Formula & Symmetry & Functional & Remark & Result \\
\hline
WTe$_{2}$ & Pmn2$_{1}$ & B3LYP & it relaxed far from the starting structure & μ$_{spin}$(W) 0.00 μ_B \\
Ba$_{4}$Ag$_{3}$Ge$_{20}$ & Pm$\bar{3}$n & HSEsol & - & ΔE$_{f}$ -0.29 eV/atom \\
inverse spinel NiFe$_{2}$O$_{4}$ & Imma & B3LYP & - & cell volume per atom 10.6 Å³ per atom \\
Bi2WO6 & Pca21 & r2SCAN0 & - & calculated direct band gap 4.48 eV \\